formula, symmetry, system, functional, remark, result
hexagonal BeSe (beryllium selenide), "P63mc, No. 186", "Bi_{Se} defect, (0001)-oriented, in-plane biaxial strain of -3%, 1 of 18 sites doped", DFT (PBEsol), -, energy of substitution 4.1 eV
MoN, P63/mmc, "Sn substituting for Mo (site 2 of 2), 6.25% Sn", DFT (PBE), -, N(E) within ~0.4 eV of E_F 0.433 states/eV per atom
cubic intermetallic MoCo3(111), "Pm-3m, No. 221", 6.1 Å thin film, DFT (r2SCAN), doubtful: it includes the strain energy of another functional's geometry, E_surf 2.6 J/m2
orthorhombic indium gallium aluminum phosphide InGaAlP3, "Imm2, No. 44", -, DFT (PBE), -, bulk modulus K 72 GPa
orthorhombic scandium aluminum nitride Sc2AlN3(001), "Immm, No. 71", 4.6 Å thin film, PET-OMat-S (machine-learned potential), -, E_surf 2.8 J/m2
rhombohedral GaS (gallium(II) sulfide), "R-3m, No. 166", "two-dimensional structure, 1L", rVV10, -, conduction band minimum below the vacuum level 4.3 eV
monoclinic ordered Hf0.5Zr0.5O2(001), "P21/m, No. 11", 14.3 Å thin film, RPBE, doubtful: it includes the strain energy of another functional's geometry, E_surf 0.7 J/m2
triclinic ordered Si0.5Ge1.5N2O, "P1, No. 1", -, PBE+D3, doubtful, reciprocal of the direction-averaged inverse hole effective mass 2.432 mₑ